compound; system; functional; remark; net growth per cycle (GPC) of Nb at 100 °C [atoms/nm²]; net growth per cycle (GPC) of Si at 100 °C [atoms/nm²]; net growth per cycle (GPC) of Nb at 200 °C [atoms/nm²]; net growth per cycle (GPC) of Si at 200 °C [atoms/nm²]
thermally activated atomic layer deposition of NbSi2 on the Si termination of NbSi2(10-12) by successive exposures to Nb[N(CH3)2]5, SiH4 and then H2; doses: 10 Pa for 2 s then 100 Pa for 10 s then 100 Pa for 10 s, with 5 s purges; a mean-field microkinetic model on r2SCAN+rVV10//rev-vdW-DF2 (worse than guessing on published processes); "this model missed its lab check; growth from the precursor alone may be false; the model has no sink for the precursor's carbon, so any that stays limits growth; saturation is unsure, as dense layers rebuild the surface; no growth of NbSi2, with solid Si3N4 favoured; that may be false, as this functional puts deposition too far uphill; not yet steady"; 0.0052; 0.010; 0.00; 0.0066